gaseous Ru(CO)(NH3) (name: ammine(carbonyl)ruthenium) was studied in PBE0-D3(BJ)//ωB97X-D3(BJ) (remark: not checked against measurements), where its vertical ionization energy equals 6.72 eV, its EA_v equals 0.64 eV, its EA (adiabatic) equals 0.73 eV and its anion VDE equals 0.74 eV.
Within r2SCAN-D4//ωB97X-D3(BJ), gaseous RhOF (name: fluorooxorhodium) (remark: not checked against measurements) is found to have a vertical ionization energy of 10.23 eV, an adiabatic ionization energy of 9.99 eV, an EA_v of 2.56 eV, an EA (adiabatic) of 2.70 eV and an anion VDE of 2.84 eV.
gaseous CH3C≡CH (name: propyne) was studied in r2SCAN-D4//ωB97X-D3(BJ) (remark: this method's mean absolute error is over its lab check's limit), where its vertical ionization energy equals 10.17 eV.
gaseous TiCl(NH2) (name: amidochlorotitanium) was studied in ωB97M-V//ωB97X-D3(BJ) (remark: not checked against measurements), where its vertical ionization energy equals 7.39 eV, its adiabatic ionization energy equals 7.18 eV, its EA_v equals 0.76 eV, its EA (adiabatic) equals 0.88 eV and its anion VDE equals 0.91 eV.
Within ωB97M-V//ωB97X-D3(BJ), gaseous ZrF4(PH3) (name: tetrafluoro(phosphine)zirconium) (remark: not checked against measurements) is found to have a vertical ionization energy of 11.64 eV, an adiabatic IE to a weakly bound cationic complex of fragments of 9.71 eV, an EA (adiabatic) of 0.28 eV and an anion VDE of 1.22 eV.
Within B2GP-PLYP-D3(BJ)//ωB97X-D3(BJ), gaseous AlClBr2 (name: dibromochloroaluminium) is found to have a vertical ionization energy of 10.95 eV and an adiabatic ionization energy of 10.51 eV.
Within B2GP-PLYP-D3(BJ)//ωB97X-D3(BJ), gaseous CHF2CN (name: difluoroacetonitrile) is found to have a vertical ionization energy of 13.83 eV and an adiabatic ionization energy of 13.30 eV.
gaseous Zn(SH)2 (name: bis(sulfanyl)zinc) was studied in PBE0-D3(BJ)//ωB97X-D3(BJ) (remark: not checked against measurements), where its vertical ionization energy equals 9.51 eV, its adiabatic ionization energy equals 9.35 eV, its EA (adiabatic) equals 0.70 eV and its anion VDE equals 1.78 eV.
Within ωB97M-V//ωB97X-D3(BJ), gaseous InH (name: indium monohydride) (remark: not checked against measurements) is found to have a vertical ionization energy of 8.04 eV, an adiabatic ionization energy of 8.02 eV, an EA_v of 0.24 eV, an EA (adiabatic) of 0.26 eV and an anion VDE of 0.25 eV.
gaseous SnF(OH) (name: fluoro(hydroxo)tin) was studied in CCSD(T)//ωB97X-D3(BJ) (remark: not checked against measurements), where its vertical ionization energy equals 10.74 eV, its adiabatic ionization energy equals 10.32 eV, its EA_v equals 0.59 eV, its EA (adiabatic) equals 0.76 eV and its anion VDE equals 0.89 eV.
Within CCSD(T)//ωB97X-D3(BJ), gaseous Nb(O)Me2 (name: dimethyloxoniobium) (remark: not checked against measurements) is found to have a vertical ionization energy of 7.55 eV, an adiabatic ionization energy of 7.33 eV and an EA_v of 0.92 eV.
Within PBE0-D3(BJ)//ωB97X-D3(BJ), gaseous SiCl2(OiPr) (name: dichloro(isopropoxo)silicon) (remark: not checked against measurements) is found to have a vertical ionization energy of 8.44 eV, an adiabatic ionization energy of 7.13 eV, an EA_v of 1.23 eV, an EA (adiabatic) of 2.43 eV and an anion VDE of 3.39 eV.
Within CCSD(T)//ωB97X-D3(BJ), gaseous tBuCOOH (name: pivalic acid) is found to have a vertical ionization energy of 10.42 eV and an adiabatic ionization energy of 10.01 eV.
gaseous Ga(NCO)3 (name: tris(isocyanato)gallium) was studied in ωB97M-V//ωB97X-D3(BJ) (remark: not checked against measurements), where its vertical ionization energy equals 11.46 eV, its adiabatic ionization energy equals 10.80 eV, its EA_v equals 0.25 eV, its EA (adiabatic) equals 2.11 eV and its anion VDE equals 3.55 eV.
Within CCSD(T)//ωB97X-D3(BJ), gaseous Zn(NCO)2 (name: bis(isocyanato)zinc) (remark: not checked against measurements) is found to have a vertical ionization energy of 10.98 eV, an adiabatic ionization energy of 10.90 eV, an EA_v of 0.24 eV, an EA (adiabatic) of 1.23 eV and an anion VDE of 2.70 eV.
gaseous SnF(OH)3 (name: fluorotrihydroxotin) was studied in PBE0-D3(BJ)//ωB97X-D3(BJ) (remark: not checked against measurements), where its vertical ionization energy equals 11.62 eV, its adiabatic ionization energy equals 10.86 eV, its EA_v equals 0.56 eV, its EA (adiabatic) equals 1.39 eV and its anion VDE equals 3.05 eV.
gaseous Ag(N2) (name: (dinitrogen)silver) was studied in CCSD(T)//ωB97X-D3(BJ) (remark: not checked against measurements), where its vertical ionization energy equals 7.44 eV, its adiabatic ionization energy equals 6.92 eV, its EA_v equals 1.25 eV, its EA (adiabatic) equals 1.31 eV and its anion VDE equals 1.31 eV.
gaseous Me2O (name: dimethyl ether) was studied in r2SCAN-D4//ωB97X-D3(BJ) (remark: this method's mean absolute error is over its lab check's limit), where its vertical ionization energy equals 9.78 eV.
Within r2SCAN-D4//ωB97X-D3(BJ), gaseous B(NH2) (name: amidoboron) (remark: this method's mean absolute error is over its lab check's limit) is found to have a vertical ionization energy of 8.71 eV.
Within B2GP-PLYP-D3(BJ)//ωB97X-D3(BJ), gaseous Pt(cod) (name: (1,5-cyclooctadiene)platinum) (remark: not checked against measurements) is found to have a vertical ionization energy of 7.75 eV, an adiabatic ionization energy of 6.02 eV, an EA_v of 0.60 eV, an EA (adiabatic) of 0.65 eV and an anion VDE of 0.66 eV.
Within PBE0-D3(BJ)//ωB97X-D3(BJ), gaseous TeF (name: tellurium monofluoride) (remark: not checked against measurements) is found to have a vertical ionization energy of 9.20 eV, an adiabatic ionization energy of 9.15 eV, an EA_v of 1.99 eV and an anion VDE of 2.15 eV.
Within r2SCAN-D4//ωB97X-D3(BJ), gaseous Mo(MeCp)(CO)2 (name: dicarbonyl(methylcyclopentadienyl)molybdenum) is found to have a vertical ionization energy of 7.09 eV.
Within ωB97M-V//ωB97X-D3(BJ), gaseous GaMe(OSiMe3) (name: methyl(trimethylsiloxo)gallium) (remark: not checked against measurements) is found to have a vertical ionization energy of 7.53 eV, an adiabatic ionization energy of 6.29 eV, an EA_v of 1.11 eV, an EA (adiabatic) of 1.62 eV and an anion VDE of 1.97 eV.
Within r2SCAN-D4//ωB97X-D3(BJ), gaseous PCl2(SH) (name: dichloro(sulfanyl)phosphine) (remark: not checked against measurements) is found to have a vertical ionization energy of 9.54 eV, an adiabatic ionization energy of 9.00 eV, an EA (adiabatic) of 1.58 eV and an anion VDE of 3.21 eV.
gaseous MoCp2 (name: bis(cyclopentadienyl)molybdenum) was studied in B2GP-PLYP-D3(BJ)//ωB97X-D3(BJ), where its vertical ionization energy equals 5.98 eV.
gaseous SnCp2 (name: bis(cyclopentadienyl)tin) was studied in PBE0-D3(BJ)//ωB97X-D3(BJ) (remark: not checked against measurements), where its vertical ionization energy equals 7.65 eV, its adiabatic IP (cation undergoes rearrangement) equals 7.23 eV, its adiabatic electron affinity (rearranged anion) equals 0.40 eV and its anion vertical detachment energy (after anion rearrangement) equals 1.46 eV.
Within ωB97M-V//ωB97X-D3(BJ), gaseous SiH2(OiPr) (name: dihydrido(isopropoxo)silicon) (remark: not checked against measurements) is found to have a vertical ionization energy of 7.72 eV, an adiabatic ionization energy of 6.67 eV, an EA_v of 0.59 eV, an EA (adiabatic) of 1.38 eV and an anion VDE of 2.06 eV.
gaseous Rh(PF3)2 (name: bis(trifluorophosphine)rhodium) was studied in ωB97M-V//ωB97X-D3(BJ) (remark: not checked against measurements; spin-contaminated), where its vertical ionization energy equals 8.14 eV.
gaseous Ru(PMe3) (name: (trimethylphosphine)ruthenium) was studied in r2SCAN-D4//ωB97X-D3(BJ) (remark: not checked against measurements), where its vertical ionization energy equals 5.64 eV, its adiabatic ionization energy equals 5.49 eV, its EA_v equals 0.66 eV, its EA (adiabatic) equals 0.78 eV and its anion VDE equals 0.53 eV.
gaseous [LiI]2 (name: lithium iodide dimer) was studied in CCSD(T)//ωB97X-D3(BJ) (remark: not checked against measurements), where its vertical ionization energy equals 9.24 eV, its adiabatic IP (cation undergoes rearrangement) equals 8.40 eV, its EA_v equals 0.20 eV, its adiabatic electron affinity (rearranged anion) equals 0.39 eV and its anion vertical detachment energy (after anion rearrangement) equals 1.51 eV.
gaseous Y(EtCp) (name: (ethylcyclopentadienyl)yttrium) was studied in r2SCAN-D4//ωB97X-D3(BJ) (remark: not checked against measurements; a ground state's spin is unsure), where its vertical ionization energy equals 5.04 eV, its adiabatic IP (cation undergoes rearrangement) equals 4.74 eV, its EA_v equals 0.82 eV and its EA (adiabatic) equals 0.89 eV.
Within B2GP-PLYP-D3(BJ)//ωB97X-D3(BJ), gaseous Pt(acac)2 (name: bis(acetylacetonato)platinum) (remark: not checked against measurements) is found to have a vertical ionization energy of 7.50 eV, an adiabatic ionization energy of 7.32 eV, an EA (adiabatic) of -0.02 eV and an anion VDE of 0.19 eV.